First-principles data

Ba3MgU2O9 (P-3m1) | r²SCAN+U | hole mass (along c): 44 m_e
BaSrBiSbO6 (P-1) | r²SCAN | hole mass (at 5° from [110]): 0.43 m_e | hole mass (at 21° from [1−10]): 2.1 m_e | hole mass (at 20° from [10−1]): 2.3 m_e
Ba3(PO4)2 (P21/c) | r²SCAN | hole mass (at 24° from [101]): 6.1 m_e | hole mass (along b): 7.4 m_e | hole mass (at 13° from [10−1]): 16 m_e
C10H15ClN4O2S (P-1) | r²SCAN+rVV10 | hole mass (at 10° from [1−10]): 17 m_e